First-principles data

wurtzite AlN [P63mc], B–vacancy complex (B_Al–V_Al), charge -2, spin 1/2, about C1 symmetry, nucleus: Al with 4 N at 1.88 to 1.94 Å, 1.94 Å from the atom with the most spin by DD-PBE0 on HSE06 geometries (remark: the isotropic part lacks core polarization) → isotropic ²⁷Al hyperfine coupling a -28.8 MHz, axial ²⁷Al hyperfine coupling b (A∥ = a + 2b) 0.79 MHz
α-Al2O3 [R-3c], N–vacancy complex (N_O–V_O), charge 0, spin 1/2, about C1 symmetry, nucleus: Al with 5 O at 1.85 to 1.94 Å, with the most spin by r²SCAN on HSE06 geometries (remark: the isotropic part lacks core polarization) → isotropic ²⁷Al hyperfine coupling a 217 MHz, axial ²⁷Al hyperfine coupling b (A∥ = a + 2b) 16.3 MHz